DFT results

formula & space group & theory & formation enthalpy [eV atom⁻¹] \\
\hline
Sc$_{2}$MgB$_{6}$ & P6/mmm, No. 191 & TM & -0.64 \\